Simulation summary

1. hexagonal MoTaS2Se2 (P-6m2, #187), -0.8% biaxial strain in the (0001) plane: r²SCAN+D3(BJ) calculated energy band gap 0.0 eV
2. VAlO3 (P63/mmc), spins up-up-down-down: GGA-PBEsol calculated energy band gap 0.0 eV